Simulation summary

1. FePt2Zn (P4/mmm): rVV10+SOC theoretical band gap 0.00 eV
2. HfZr5Al6 (Ima2), far pair: r2SCAN meta-GGA shortest distance between the two Hf atoms 5.424 Å
3. Pd6LaTe2 (No. 8), neutral Pd monovacancy (VPd) (next to 4 La and 8 Pd), 36 atoms per supercell: r2SCAN meta-GGA density of states within about 0.4 eV of the Fermi level 0.484 states/eV per atom
4. Mo3Se3I (R-3), neutral I-on-Mo antisite, 28-atom cell: optB88-vdW density of states within about 0.4 eV of the Fermi level 0.415 states/eV per atom
5. VRu2Ga (Fm-3m), neutral Ru-on-Ga antisite, 32-atom cell, from the pure elements: GGA-PBEsol defect formation energy 2.48 eV
6. PuRu (Pm-3m), (110) surface, 9.4 Å film: DFT-LDA (remark: doubtful: it includes the strain energy of another functional's geometry) surface energy 1.45 J/m²
7. Ni2GeO4 (Fd-3m), Au substituting for Ge, 1 in 4: GGA-PBEsol theoretical gap between filled and empty levels 0.000 eV
8. NbS2 (No. 166), 2D form, layer count 4: DFT-LDA work function 5.58 eV
9. AlPd2Nb (No. 123), neutral Nb on the Pd site (NbPd), 32 atoms per supercell: mBEEF density of states within about 0.4 eV of the Fermi level 0.592 states/eV per atom
10. Ti2Te3 (C2/m), (010) surface, 5.6 Å film: r²SCAN+SOC density of states within about 0.2 eV of the Fermi level 0.561 states/eV per atom
11. Au2NbTa (010) surface (No. 35), thickness t = 4.2 Å: MS-B86bl (remark: doubtful: it includes the strain energy of another functional's geometry) surface energy 1.75 J/m²
12. Al4Ir5Hf (110) surface (No. 123), thickness t = 4.2 Å: PET-OMat-S (machine-learned potential) surface energy 2.09 J/m²
13. Ca2OCl2 (No. 164): HISS theoretical band gap 6.58 eV
14. Mg3Si2 (P43212), (100) surface, 7.8 Å film: r2SCAN meta-GGA work function 3.84 eV
15. Mo4Rh2AlNi (P4/mmm): r²SCAN+rVV10 theoretical band gap 0.00 eV
16. Ru2SrO6 (No. 162), Fe incorporated on the Ru sublattice (FeRu), 1/6 substitution: r²SCAN+rVV10 (remark: doubtful: it includes the strain energy of another functional's geometry) substitution energy -2.85 eV
17. Co3Fe4, thin (001)-oriented layer, ≈10-Å-thick layer, film plane {100} in the underlying cubic frame, outermost Fe exchanged for Mn: WC density of states within about 0.2 eV of the Fermi level 0.424 states/eV per atom, spin polarisation near the Fermi level -22.31 %, largest spin moment on one atom 3.671 μB
18. CaBaLi2P2 (11-20) surface (No. 164), thickness t = 8.8 Å: sX-LDA electron affinity 2.29 eV
19. Bi4SnSc5 (No. 87): DFT-LDA density of states within about 0.2 eV of the Fermi level 0.330 states/eV per atom
20. Nb5S2 (I4/mmm), (110) surface, 9.5 Å film: SCAN+rVV10 density of states within about 0.2 eV of the Fermi level 0.707 states/eV per atom
21. Cd2Ge2P3As (C2): GGA-PBEsol energy of formation -0.08 eV per atom
22. Zr2Ni2GeSb (I-42d), (110) surface, 8.4 Å film: r2SCAN meta-GGA surface energy 1.64 J/m²
23. Ru2Sc3Mg (110) surface (No. 123), thickness t = 6.8 Å: DFT-LDA (remark: doubtful: it includes the strain energy of another functional's geometry) surface energy 1.79 J/m²
24. AuPtTi (101) surface (No. 129), thickness t = 9.3 Å: HSE06 hybrid DFT (remark: doubtful: it includes the strain energy of another functional's geometry) surface energy 2.27 J/m²
25. SnHf2GeO8 (No. 119): rSCAN hole mass (harmonic mean over directions) 1.570 m_e
26. Al2PAs (No. 160), neutral As on the P site (AsP) (site 3 of 4), pure-element reservoirs, 48-atom supercell: GGA-PBEsol defect formation energy 0.26 eV
27. In3GaSe3S (P1): HSE06+D3 volume 28.0 Å³ per atom
28. CuIrSc2 (No. 225): EV93 density of states within about 0.4 eV of the Fermi level 0.595 states/eV per atom
29. Zn3CdSe2Te2 (No. 160), neutral Te on the Cd site (TeCd), pure-element reservoirs, 32-atom supercell: GGA-PBEsol defect formation energy 2.61 eV
30. NiRb2Cl5 (100) surface (No. 107), thickness t = 7.0 Å: HISS theoretical band gap 2.21 eV
31. Au4TiMg (110) surface (No. 123), thickness t = 4.8 Å: HSE12s (remark: doubtful: it includes the strain energy of another functional's geometry) surface energy 1.07 J/m²
32. VNb2TaS10 (No. 6): HSE06+D3 density 3.135 g/cm³, mean distance to the nearest neighbour 2.202 Å, lattice constant a 6.157 Å, lattice constant b 4.463 Å, lattice constant c 14.23 Å, β of the conventional cell 90.31 °